Calculated properties

The copper interstitial in 3R-molybdenum disulfide (using elemental reference phases for the atomic chemical potentials) was studied in rev-vdW-DF2 with HSE06 band edges (remark: a lower state may be missing; not checked against measurements), where its defect formation energy E^f for a mid-gap Fermi level equals 1.06 eV and its stable charge state q at midgap E_F equals 1 e. Phosphorus substituting for oxygen in tetragonal lead titanate [P4mm] (Wyckoff 1b, 1 × Ti at ⟨d⟩ = 1.76 Å, all Δμ = 0 relative to the elements) was studied in r2SCAN with HSE06 band edges (remark: an unsure finite-size correction; a lower state may be missing; not checked against measurements), where its defect formation energy E^f for a mid-gap Fermi level equals 5.20 eV and its stable charge state q at midgap E_F equals 7 e.